α-cristobalite SiO2(101) with 4.9 single silanols per nm², reaction O-InMe2* + H2Se → O-InMe(SeH)* + CH4 (co-reactant's ligand exchange; following O-H* + InMe3 → O-InMe2* + CH4; the grafted In is bonded to one O and one OH of the surface), 1.63 nm² cell by transition-state theory on RPBE//r2SCAN+rVV10 (remark: r2SCAN+rVV10 missed its lab check on barriers) => log10 of the gas-surface reaction rate per available site (s⁻¹) at a reactant partial pressure of 1 Torr and 100 °C -8.3, log10 of the gas-surface reaction rate per available site (s⁻¹) at a reactant partial pressure of 1 Torr and 200 °C -6.1, log10 of the gas-surface reaction rate per available site (s⁻¹) at a reactant partial pressure of 1 Torr and 300 °C -4.7, log10 of the gas-surface reaction rate per available site (s⁻¹) at a reactant partial pressure of 1 Torr and 400 °C -3.7